First-principles data

[LDA] rhombohedral Zr₂Al₂Si₂C₅ in R3̄m, rhombohedral, neutral v_Al, 33-atom cell, μi = μi(pure element) (remark: doubtful: it includes the strain energy of another functional's geometry): defect formation energy = 4.42 eV